Q: What does DFT-HSE06 give for Mg3ZnS4 in P-43m?
A: The theoretical Eg (direct) is 4.14 eV.

Q: What does Boltzmann equation in r²SCAN, with Zn's mass set to 24.3 give for MgZnO2 in R-3m (temperature: 300, mass of: Zn, mass: 24.3)?
A: The κl,avg (300 K, BTE, r2SCAN, mass of one element modified) is 21.04 W/m-K, the maximum directional κL at room temperature from the r2SCAN phonon Boltzmann transport equation with one element's mass modified is 21.81 W/m-K, the lowest directional κL at room temperature (r2SCAN, phonon BTE, mass of one element altered) is 19.48 W/m-K, the κL,max/κL,min at room temperature (r²SCAN, BTE, mass of one element modified) is 1.12, the κ_lat (avg., isotopically pure, 300 K, r2SCAN-BTE, mass of one element modified) is 21.87 W/m-K and the mean relative phonon linewidth at room temperature (BTE, r2SCAN, one element's mass changed) is 1.80 %.